Calculated properties

## clean TiN(100) surface, reaction C8H17S* + H2 → OctSH + H* at a full inhibitor layer of 1-octanethiol (bound by OctSH → C8H17S* + ½ H2; 5.6 per nm²), cell footprint 1.78 nm²
RPBE//r2SCAN+rVV10 results
remark: r2SCAN+rVV10 missed its lab check on layers' densities and losses
reaction energy with the products still adsorbed, referenced to the separated reactants: 1.14 eV
net reaction energy with reactants and products at infinite separation: -0.84 eV
reaction energy from the separated reactants to the separated products, with the surface annealed: -0.94 eV
byproduct desorption energy, E_des: -1.98 eV

## chlorine-functionalized SiO2(101) in the α-cristobalite phase with 4.9 Cl per nm², reaction MoCl5 → MoCl4* + Cl* (opening one of the surface's Si-O bonds), cell footprint 1.63 nm²
r2SCAN+rVV10 results
remark: not checked against measurements
reaction energy with the products still adsorbed, referenced to the separated reactants: 1.44 eV

## hydroxylated m-HfO2(-111) (2.3 terminal OH/nm², 2.3 bridging OH/nm²), reaction O-H* + Hf(NMe2)4 → O-Hf(NMe2)3* + HNMe2 (Hf(NMe2)4 = tetrakis(dimethylamido)hafnium) at a full inhibitor layer of (dimethylamino)trimethylsilane (bound by SiMe3(NMe2) + H* → SiC3H9* + C2H7N; 3.1 per nm²), less one molecule per cell,, cell footprint 1.31 nm²
rev-vdW-DF2//r2SCAN+rVV10 results
remark: not checked against measurements; a surface atom is drawn up, over an unknown barrier; other bonds change too; the reference layer relaxed to a lower form
net reaction energy with reactants and products at infinite separation: -0.87 eV

## W(110), with half a layer of O in threefold hollows (2×1), reaction MoO2Cl2 → MoO2Cl* + Cl* at a full inhibitor layer of (dimethylamino)trimethylsilane (bound by SiMe3(NMe2) → SiC3H9* + C2H6N*; 1.2 per nm²), less one molecule per cell,, 1.70 nm² cell
rev-vdW-DF2//r2SCAN+rVV10 results
remark: not checked against measurements
reaction energy with the products still adsorbed, referenced to the separated reactants: -2.27 eV

## bare (111) face of copper, reaction [C2H3O2]* + CoCp(CO)2 → [C2H3O2]Co(C5H5)(CO)* + CO (CoCp(CO)2 = dicarbonyl(cyclopentadienyl)cobalt) at a full inhibitor layer of acetic acid (bound by AcOH → C2H3O2* + ½ H2; 6.7 per nm²), less one molecule per cell,, cell footprint 1.48 nm²
optB88-vdW//r2SCAN+rVV10 results
remark: not checked against measurements
reaction energy with the products still adsorbed, referenced to the separated reactants: 0.88 eV
net reaction energy with reactants and products at infinite separation: 0.92 eV

## OH-terminated a-MoO3 (4.1 OH/nm²) as a model for molybdenum native oxide, reaction [C2H5O]* + HfCl4 → Cl* + [C2H5O]HfCl3 at a full inhibitor layer of ethanol (bound by EtOH + OH* → C2H5O* + H2O; 3.4 per nm²), less one molecule per cell,, cell footprint 1.46 nm²
HSE06-D3(BJ)//r2SCAN+rVV10 results
remark: not checked against measurements; in the adsorbed product the ligand only bridges to the surface; one patch of a glass that a learned potential made; other bonds change too
reaction energy with the products still adsorbed, referenced to the separated reactants: -1.45 eV

## bare (110) face of molybdenum, reaction Hf(MeCp)2Me2 → Hf(MeCp)2Me* + Me* (Hf(MeCp)2Me2 = dimethylbis(methylcyclopentadienyl)hafnium), cell footprint 1.12 nm²
r2SCAN+rVV10 results
remark: not checked against measurements
reaction energy with the products still adsorbed, referenced to the separated reactants: -2.73 eV

## amorphous Si3N4 surface with 4.3 NH2 nm⁻² and 4.3 NH nm⁻², reaction N-H* + MoCp2H2 → N-MoH(C5H5)2* + H2 (MoCp2H2 = bis(cyclopentadienyl)dihydridomolybdenum) at a full inhibitor layer of acetic acid (bound by AcOH + NH2* → C2H3O2* + NH3; 4.3 per nm²), less one molecule per cell,, cell footprint 1.16 nm²
r2SCAN+rVV10 results
remark: not checked against measurements; its edge-sharing tetrahedra may be unusually reactive; one patch of a glass that a learned potential made; the slab has a lower form
reaction energy with the products still adsorbed, referenced to the separated reactants: 0.83 eV
net reaction energy with reactants and products at infinite separation: 0.91 eV

## Ru(0001) with 1 ML of H in fcc hollow sites, reaction MoOCl4 → MoCl4* + O*, cell footprint 1.01 nm²
optB88-vdW//r2SCAN+rVV10 results
remark: not checked against measurements
reaction energy to the adsorbed products relative to the separated reactants (annealed surface): 0.18 eV